- Ni3 Ti1 V2 in P-3: GGA-PBE volume per atom 12.5 Å^3/atom
- SbB3N4 in Pmm2: LDA volume per atom 13.0 Å^3/atom
- Al1 C1 Ta1 Zr1 in P-3m1: r²SCAN N(E) within ~0.2 eV of EF 0.321 states/eV per atom
- GeO2 in Pccn: GGA-PBEsol theoretical density 3.596 g/cm³, mean NN distance 1.731 Å, length of lattice vector a 4.969 Å, unit cell dimension b 8.761 Å, c 8.879 Å, average distance from the Ge site to its 4 nearest neighbors 1.739 Å [expt.: GeO2 (tetragonal, P42/mnm): density 6.24 g/cm³]
- Ga1 In5 P2 Sb4 in Cm, -2% biaxial strain in the (001) plane: GGA-PBE length of lattice vector a 22.85 Å, unit cell dimension b 4.394 Å, c 7.836 Å, theoretical density 5.320 g/cm³, mean NN distance 2.638 Å, shortest bond length from In to its first coordination sphere 2.550 Å
- Mg4CBr4 in I4/mmm, at 1.5 GPa: LDA+SOC calculated electronic band gap 0.91 eV
- As1 B4 N3 in P3m1: MS2 (remark: doubtful: it includes the strain energy of another functional's geometry) formation energy -0.37 eV atom⁻¹
- O5 Ti1 W1 in Pmn21, -2.4% biaxial strain in the (001) plane: r²SCAN largest O–ligand distance in the first coordination shell 2.034 Å, lattice strain perpendicular to the (001) planes 2.123 %
- Mg1 Se3 Te3 Zn5 in P3m1: r2SCAN+rVV10 me* 0.14 m₀
- tetragonal LiH2N, at 6 GPa: GGA-PBEsol length of lattice vector a 4.620 Å, c 9.858 Å, theoretical density 1.450 g/cm³, mean NN distance 1.273 Å, shortest bond length from N to its first coordination sphere 1.029 Å, largest N–ligand distance in the first coordination shell 1.031 Å [expt.: LiH2N (tetragonal, I-4) at ambient pressure: a = 5.016, c = 10.22 Å, density 1.178 g/cm³]
- Ge2 Pd3 Ru1 Si2 in Pm: MACE-MPA-0 (machine-learned potential) bulk modulus B 138 GPa
- Ge1 Mg1 O4 Zn1 in I212121, +2.4% uniaxial strain along [010], other dimensions held: GGA-PBE mean NN distance 1.849 Å, shortest bond length from Mg to its first coordination sphere 1.997 Å, largest Mg–ligand distance in the first coordination shell 2.003 Å
- trigonal tellurium in P3121: GGA-PBE bulk modulus B 18 GPa [expt.: bulk modulus 23 GPa (measurement temperature between 1 and 300 K)]
- Ag1 Al1 Cu2 in Cmmm: GGA-PBE N(E) within ~0.2 eV of EF 0.287 states/eV per atom, average Fermi velocity 9.752 10⁵ m/s
- Ge1 O4 Sn1 in Cmmm, +1% uniaxial strain along [001]: LDA E_strained − E_unstrained 1.061 meV/atom, uniaxial stress (+ tensile, − compressive) 3.371 GPa
- C2 Mo1 Si1 in P3m1: LDA N(E) within ~0.2 eV of EF 0.410 states/eV per atom